Simulation summary

1. corundum (Al2O3), C_O, charge +1, spin 1/2, about C1 symmetry, nucleus: Al with 5 O at 1.87 to 2.02 Å and 1 C at 1.94 Å, 1.94 Å from the atom with the most spin: PBEsol on HSE06 geometries (remark: this charge is never the stable one) e²qQ/h of ²⁷Al -12.2 MHz, atomic spin population (Voronoi partitioning) 0.001 electrons
2. Ge-I, vanadium hopping between interstitial positions, path: the lowest for long-range travel, charge +2: DFT (PBEsol) (remark: the same calculation in r2SCAN missed its lab check) pressure derivative of the migration barrier, dE_m/dP 10.8 Å^3, slope of migration energy vs. tensile biaxial strain in the (001) plane -53 meV/%, minimum strain derivative of the migration barrier over orientations, uniaxial stress along [110] (tensile strain positive) -41 meV/%, maximum strain derivative of the migration barrier over orientations, uniaxial stress along [110] (tensile strain positive) -10 meV/%
3. amorphous HfO2 with 5.0 HCl nm⁻² adsorbed on the clean surface, reaction HCl(g) → HCl(surface, split or whole), surface area of 1.20 nm² per cell: RPBE//r2SCAN+rVV10 (remark: not checked against measurements; a rebuilt layer, which a real surface needn't reach; one patch of a glass that a learned potential made) avg. reaction energy, zero to current coverage -0.94 eV, mean energy change of the reaction on going from 2.5 nm⁻² to this coverage -0.73 eV
4. pristine molybdenum (110) surface, one impact of a neutral 25 eV F atom, normal incidence, impact parameters 0.87 Å to top-layer Mo and 0.84 Å to Mo at depth 2.1 Å, slab at 0 K, depth measured from the topmost host atom, positive inward: r2SCAN molecular dynamics (remark: one trajectory, not a mean) projectile KE after 21.7 fs 15.24 eV, projectile KE after 27.5 fs 9.46 eV, projectile KE after 33.2 fs 14.49 eV, projectile KE after 38.4 fs 14.82 eV, projectile KE after 48.9 fs 13.42 eV, projectile KE after 54.3 fs 12.68 eV
5. a free-standing (001) film of 2 cation layers cut from polar orthorhombic (Pca21) Hf0.5Zr0.5O2, polar axis c, Hf and Zr in alternate planes, with 2 H2O taken up on each face per 26 Å² cell: LDA on r2SCAN+rVV10 geometries (remark: the same calculation in r2SCAN+rVV10 missed its lab check; includes the effect of the field from its faces' net charge; it may have no barrier to the lower form; rough, as the bare film leaves this phase; only metastable) E_ads per H2O on the clean slab (negative if exothermic) -1.712 eV
6. MoF5 + SiH4 → Mo(SiH3)F4 + HF (silylation, gas phase): CCSD(T)//ωB97X-D3(BJ) (remark: not checked against measurements) ΔrH(298 K) 55.5 kJ/mol
7. underdense amorphous InGaZnO4 of density 5.24 g/cm³, O atom (neighbours Ga at 1.88 Å (which has 4 O), Zn at 1.98 Å (4 O), In at 2.24 Å (7 O); 2.75 Å from the defect) at an O vacancy (charge +1; the missing O was bonded to 1 In, 2 Ga and 1 Zn; nearest metals Ga at 1.8 Å, Ga at 1.9 Å, In at 2.7 Å, Zn at 2.9 Å and Zn at 3.7 Å): HSE06 on r2SCAN geometries (remark: a learned potential made the glass; this form is never the stable one in HSE06) spin-up minus spin-down s-electron count in the atomic PAW sphere 0.004 electrons, p-orbital spin population in the atom's PAW sphere 0.056 electrons
8. beta-Ga2O3, Te_O, on O bonded to 3 Ga at 1.91 Å on average, magnetization 0 μB per cell at charge +6 and 1 μB per cell at charge +5, not the lowest-energy form at charge +6: hybrid DFT (HSE06) (remark: it has rearranged away from the named sites; the same atoms are lower as another defect; one charge is never the lowest (negative U); an unsure charge correction; the host also self-traps holes; such energies were too low in their lab check) Franck-Condon photoionization energy for hole release from charge +6 3.14 eV
9. amorphous SiO2 surface at a coverage of 4.1 OH per nm², Hf atom (bonded to 4 Br, and to 2 O of the surface) of intact adsorbed HfBr4, 0.69 nm⁻² coverage: r2SCAN+rVV10 (remark: one small patch, and a learned potential made the glass; the surface is metastable, as it has a lower form) smallest bonded Hf–Br distance 2.47 angstrom, max. Hf-Br bond distance 2.60 angstrom, min. Hf-O bond length (to surface) 2.32 angstrom, distance from Hf to the farthest surface O atom bonded to it 2.33 angstrom, vertical position with respect to the top non-H surface atom prior to adsorption 0.7 angstrom
10. ScF3(100) at its fivefold site, ligand transfer F* + AlCl(CH3)2 → CH3* + AlFCl(CH3), which hands CH3 to a top Sc atom (originally bonded to 5 F), 1.62 nm² cell: rev-vdW-DF2//r2SCAN+rVV10 (remark: r2SCAN+rVV10 missed its lab check on barriers; a higher saddle may lie on the way; a lower path may exist; the barrier may be largely the molecule's release from another site) Ea from the adsorbed state 0.81 eV, saddle-point energy relative to the separated reactants -1.12 eV, reverse barrier from the adsorbed products 0.18 eV
11. lanthanum and phosphorus co-doped HfO2, monoclinic P21/c polymorph, 9.38% and 9.38% of cation sites respectively, fully relaxed, single Hf26La3P3O64 SQS: r2SCAN+rVV10 lattice parameter β of the monoclinic cell 97.3 °, volume/cation 35.68 Å^3
12. D022 Al3Hf(112) with 7.8 O atoms per nm², deposited at random and annealed, averaged over 2 configurations, surface cell area 116 Å²: PBEsol + SOC + Boltzmann transport (remark: the same calculation in r2SCAN missed its lab check on pure metals) degree of diffuse electron scattering, 1 - p (0 when purely specular) 0.928, direction-averaged (ρ − ρ_bulk)·d per surface of a thick film 24.80 μΩ cm nm, (ρ_film − ρ0)·t/2 for a thick film with two identical surfaces, j ∥ [11-1] 29.55 μΩ cm nm, (ρ_film − ρ0)·t/2 for a thick film with two identical surfaces, j ∥ [1-10] 20.06 μΩ cm nm